First-principles data

Compound	Space group	System	Functional	Length of the defect's C-C bond [angstrom]
3C-SiC	F-43m	interstitial C, 3C polytype, charge +2, D2d symmetry	PBEsol at r2SCAN's lattice	1.274